Calculated properties

* BaB2O4 (barium borate) [Aea2]: HSE06 theoretical least direct gap 6.67 eV
* γ-Ge3N4 [Fd-3m]: r2SCAN electronic permittivity by r2SCAN 6.36
* KIn3Cl4 [R3m], (10-11) surface: r2SCAN+rVV10 surface energy 0.24 J/m2
* Sr6Te2O13 [P1]: r2SCAN density 4.91 g/cm³, energy above competing phases 81 meV/atom, cohesive energy 4.84 eV/atom